First-principles data

According to one-shot HSE06 on r²SCAN+rVV10 orbitals and geometries, a free-standing (110) slab of tetragonal (P42/nmc) Hf₀.₅Zr₀.₅O₂ with 6 cation layers (indexed with a = 3.6 Å, b = 3.6 Å, c = 5.2 Å, Hf and Zr on alternating planes, each surface with 1 × (2 Cl in place of one O) per 26 Å²) (remark: not checked against measurements; the film left that phase as it relaxed, and what it became depends on the search) has a surface excess energy per unit area, averaged over the top and bottom surfaces and referenced to the crystal and free HCl and H₂O at 0 K of 0.618 J m-2 and a formation energy relative to bulk monoclinic P21/c and gas-phase HCl and H₂O at 0 K of 294.6 meV per cation.